DFT results

With r²SCAN+rVV10, we obtain for a free-standing (001) film of 6 cation layers cut from polar orthorhombic (Pca21) HfO2 (polar axis c, 1×2 cell, with 2 × (OH⁻ added on the positive face and H⁺ added on the negative face), doped with 1 Ti for Hf per 52 Å² cell, dopants in the outermost cation layer at the polarization's positive face) (remark: not checked against measurements) a dopant solution energy (rutile TiO$_{2}$ consumed, monoclinic HfO$_{2}$ formed) of -0.760 eV per Ti.

With optB88-vdW//r²SCAN+rVV10, we obtain for the reaction Si-H* + Si2Cl6 → Si-Si(SiCl3)Cl2* + HCl on H-terminated Si(100)-(2×1), one H per surface dimer atom (lateral cell area: 1.18 nm²) (remark: r2SCAN+rVV10 missed its lab check on barriers) a ΔE‡ (from the adsorbed state) of 1.79 eV and a TS energy relative to separated reactants of 1.14 eV.

Calculations on one Mo adatom on unsupported graphene with a double vacancy whose 4 dangling bonds are each capped by one H (saddle-point geometry for through-sheet diffusion) with r²SCAN+rVV10 yield a sheet distortion energy (E$_{dist}$) of 4.22 eV.

Calculations on the gas-phase dissociative ionization e⁻ + Rh(hfac)(CO)2 → Rh(hfac)(CO) + CO⁺ + 2 e⁻ (hfac: hexafluoroacetylacetonato) with PBE0-D3(BJ)//ωB97X-D3(BJ) (remark: not checked against measurements) yield a thermochemical threshold at 0 K of 16.30 eV.

Calculations on the gas-phase reaction GaCl2(NHiPr) → GaHCl2 + HN=CMe2 with ωB97M-V//PBE0-D3(BJ) (remark: not checked against measurements) yield a H$_{TS}$ − H$_{reactants}$ at 298 K, single step of 144.7 kJ mol⁻¹, a ΔG‡ (298 K, 1 bar), one step of 148 kJ mol⁻¹, a ΔG‡ (500 K, 1 bar), one step of 150 kJ mol⁻¹ and a ΔG‡ (700 K, 1 bar), one step of 150 kJ mol⁻¹.

Calculations on a free-standing ZrO$_{2}$ slab (parent phase: polar orthorhombic Pca21, orientation: (001), cation layers: 6) (polar axis c, 1×2 cell, with 2 × (OH⁻ added on the positive face and H⁺ added on the negative face), doped with 1 Si for Zr per 53 Å² cell, dopants in the middle layers) with r²SCAN on r²SCAN+rVV10 geometries (remark: not checked against measurements) yield a Si substitution energy referenced to α-cristobalite (taken up) and monoclinic ZrO$_{2}$ (given off) of 1.203 eV per Si.

Calculations on Fe on Si's site in beta-Si3N4 (P63/m) (charge -2, spin 2, about Cs symmetry) with DD-PBE0 on HSE06 geometries yield a net unpaired spin on all iron atoms combined of 3.58 electrons, a net unpaired spin on all nitrogen atoms combined of 0.33 electrons and a net unpaired spin on all silicon atoms combined of 0.09 electrons.

Calculations on B at the Ir/β-Si$_{3}$N$_{4}$ coincidence phase boundary, (111) plane of Ir against (0001) plane of β-Si$_{3}$N$_{4}$ (solute on an Ir site 0.2 Å from the interface, one per 1.60 nm², 25:3 cell match, 30° rotation, Si$_{3}$N$_{4}$ strain 3.2% and 3.2%) with r2SCAN (remark: not checked against measurements; an idealized interface, with no sites tried inside the Si3N4; the solute relaxes over 1 Å off that site) yield a solute segregation energy, referenced to an interstitial site in bulk Ir (negative values favour segregation) of -1.43 eV.

Calculations on nitrogen at the oxygen position neighboring aluminum at the zinc position in wurtzite zinc(II) oxide (charge state 0, Cs symmetry) with r2SCAN yield an Al–N bond length at the defect of 1.810 Å and a total spin moment m$_{spin}$ of 0 Bohr magnetons.

Calculations on a Zn atom (neighbours O at 1.96, 2.01 and 2.06 Å; nearest metal Zn at 2.63 Å; 1.77 Å from the defect) with the most spin in its sphere at an O vacancy (charge +1; the missing O was bonded to 3 Zn; nearest metals Zn at 1.7 Å, Zn at 1.8 Å, Zn at 2.1 Å, Zn at 2.9 Å and Zn at 3.2 Å) in amorphous In-Zn mixed oxide with a molar In-to-Zn ratio of 1:2 with LAK on r²SCAN geometries (remark: a learned potential made the glass; it may ionize in a larger cell; this form is never the stable one in HSE06) yield a s-orbital spin population in the atom's PAW sphere of 0.066 electrons, a p component of the local spin magnetization in the PAW sphere of 0.056 electrons and a net spin of d character in the atom's projector augmented-wave sphere of 0.006 electrons.

With HSE06 on r²SCAN geometries, we obtain for a Zn atom (bonded to 5 O; 3.93 Å from the defect) at an O vacancy (charge 0; the missing O was bonded to 2 In and 2 Zn; nearest metals Zn at 1.7 Å, In at 1.8 Å, In at 2.5 Å, Zn at 2.6 Å and Zn at 3.5 Å) in amorphous 1:1:2 indium-gallium-zinc oxide (remark: such values missed their lab check; a learned potential made the glass) a ⁶⁷Zn quadrupolar coupling constant C_Q of -21.2 MHz.

With r²SCAN+rVV10, we obtain for the reaction O-Zr(NMe2)3* → O-Zr(NMe2)(NMeCH2)* + HNMe2 (hydrogen transfer between ligands; following O-H* + Zr(NMe2)4 → O-Zr(NMe2)3* + HNMe2; the grafted Zr is bonded to two O of the surface) on hydroxylated monoclinic ZrO$_{2}$(-111) with 4.5×10¹⁴ cm⁻² bridging OH groups (1.33 nm² slab cell) (remark: not checked against measurements) a reaction energy to the separated products of 2.22 eV, an overall reaction energy to separated products, best site found of 2.11 eV, a surface reaction energy excluding product desorption of 0.98 eV and an energy required to desorb the gaseous product of 1.24 eV.

Calculations on antimony at the indium position in bixbyite indium sesquioxide (charge +2, on the In site with 6 O at 2.18 Å, atom: O with 1 Sb at 2.01 Å and 3 In at 2.22 to 2.33 Å, 2.0 Å from the defect) with HSE06 ΔSCF on r²SCAN geometries (remark: such values missed their lab check) yield a change in oxygen 1s binding energy from its perfect-crystal value of 1.41 eV.

Calculations on the gas-phase dissociation AsCl2(NEtMe) → AsCl2 + NEtMe with B2GP-PLYP-D3(BJ)//ωB97X-D3(BJ) (remark: not checked against measurements) yield a bond dissociation energy D_0 of 2.59 eV.

With r2SCAN, we obtain for HfIr$_{3}$B$_{4}$ (#176) (r2SCAN-relaxed structure) an areal ballistic conductance for transport normal to the (0001) plane of 0.515 ×10¹⁵ S/m², an areal ballistic conductance for transport normal to the (10-10) plane of 0.288 ×10¹⁵ S/m², an areal ballistic conductance for transport normal to the (11-20) plane of 0.287 ×10¹⁵ S/m² and an areal ballistic conductance for transport normal to the (10-11) plane of 0.476 ×10¹⁵ S/m².

Calculations on a Ga atom (neighbours O at 1.82, 1.83 and 1.83 Å; nearest metal Zn at 2.77 Å; 1.51 Å from the defect) with the most spin in its sphere at an O vacancy (charge +1; the missing O was bonded to 1 Ga and 2 Zn; nearest metals Ga at 1.5 Å, Zn at 1.8 Å, Zn at 2.1 Å, Zn at 3.4 Å and Ga at 3.6 Å) in low-density a-InGaZnO$_{4}$ (ρ = 5.24 g/cm³) with r2SCAN (remark: not checked against measurements; a learned potential made the glass; this method's Ga and In couplings were 30 to 70% too small in two measured radicals; the isotropic part lacks core polarization; this form is never the stable one in HSE06) yield an A$_{iso}$(⁶⁹Ga) of 924 MHz, a smallest-magnitude principal component of the ⁶⁹Ga HFC tensor of 870 MHz, a ⁶⁹Ga hyperfine coupling A$_{yy}$ (intermediate-magnitude principal value) of 872 MHz and a ⁶⁹Ga hyperfine tensor eigenvalue of greatest magnitude of 1029 MHz.

Calculations on the gas-phase dissociative electron attachment e⁻ + Si(iPr)F3 → Si(iPr)F2 + F⁻ with CCSD(T)//ωB97X-D3(BJ) (remark: not checked against measurements) yield a thermochemical threshold at 0 K of 3.73 eV.

With r²SCAN-D4//ωB97X-D3(BJ), we obtain for the electron-induced heterolytic cleavage HfCl$_{3}$(NSi$_{2}$H$_{6}$) → HfCl$_{2}$(NSi$_{2}$H$_{6}$)⁺ + Cl⁻ with isomerization of the cation in the gas phase (remark: not checked against measurements) a thermochemical threshold at 0 K of 8.01 eV.

Calculations on the reaction Si-Si + H2O → Si-OH + H-Si of one molecule with one Si-Si bond in amorphous SiOₓ with x = 1.75 (modelled as Si40O70) (at one 2.29 Å bond picked for a low transition state and as typical, with the attacked Si bonded to 3 O and 1 Si, and the leaving Si to 3 O and 1 Si at angles of 100°, 109° and 120° to the bond) with r²SCAN+rVV10 (remark: this method missed its lab check on reaction energies; the glass is a bond-switching model) yield a reaction energy relative to the gas-phase molecule and the pristine glass (negative = exothermic) of 0.12 eV.

Calculations on the reaction O-SiH2(NHtBu)* + H2O → O-SiH2(OH)* + tBuNH2 (co-reactant's ligand exchange; following O-H* + SiH2(NHtBu)2 → O-SiH2(NHtBu)* + tBuNH2; the grafted Si is bonded to one O of the surface) on amorphous SiO$_{2}$ surface bearing 4.1 OH groups per nm² (1.45 nm² slab cell) with transition-state theory on rev-vdW-DF2//r²SCAN+rVV10 (remark: r2SCAN+rVV10 missed its lab check on barriers; a higher saddle may lie on the way; one patch of a glass that a learned potential made) yield a log10[k(400 °C)/s⁻¹], starting from the adsorbed state of 11.8.

Calculations on the breakup of surface-bound TiNBr$_{3}$ into surface-bound TiBr$_{3}$ and N fragments on (100)-oriented, N/Ti-terminated TiN with optB88-vdW//rev-vdW-DF2 (remark: the same calculation in rev-vdW-DF2 missed its lab check; the saddle has no imaginary mode on a rigid slab) yield an activation barrier relative to the adsorbed reactant of 2.60 eV.

With r²SCAN+rVV10, we obtain for a Cl atom (bonded to Al, and to Cu of the surface) of intact adsorbed AlMe2Cl on uncovered (111) face of copper (surface concentration Γ = 1.14 nm⁻²) an interatomic distance between bonded Cl and Al atoms of 2.28 Å, a bond length between adsorbate Cl and surface Cu of 2.39 Å and a vertical distance above the highest heavy atom of the adsorbate-free surface of 2.4 Å.

Calculations on the gas-phase reaction Hf(NMe2)2(OiPr)2 → Hf(NMe2)2(OiPr) + OiPr with a collision-limit estimate on ωB97M(2)//PBE0-D3(BJ) (remark: not checked against measurements) yield an upper-bound log10 k(p→∞) at 200 °C, with k in s⁻¹ of -36.9, an upper-bound log10 k(p→∞) at 300 °C, with k in s⁻¹ of -27.1 and an upper-bound log10 k(p→∞) at 400 °C, with k in s⁻¹ of -20.1.

Calculations on the gas-phase dissociative electron attachment e⁻ + MoCp(CO)3 → Mo(CO)3 + Cp⁻ with r²SCAN-D4//ωB97X-D3(BJ) (remark: not checked against measurements) yield a thermochemical threshold at 0 K of 2.00 eV.